Calculated properties

Within PET-OMat-S (machine-learned potential), TaV2C2Si [P3m1] is found to have an isotropic shear modulus μ (Hill approximation) of 134.6 GPa, an E$_{Hill}$ of 335.2 GPa, a single-crystal elastic constant C11 of 368.0 GPa, a single-crystal elastic constant C12 of 122.1 GPa, a single-crystal elastic constant C13 of 156.8 GPa and a single-crystal elastic constant C33 of 369.3 GPa.